First-principles data

formula; case; functional; remark; strongest-binding-site segregation energy, relative to the most stable site in bulk Rh (negative if bound) [eV]
Mo impurity in a Σ5(001) twist boundary of FCC Rh; 1.38 solute atoms per nm²; RPBE; the same calculation in r2SCAN missed its lab check; -0.15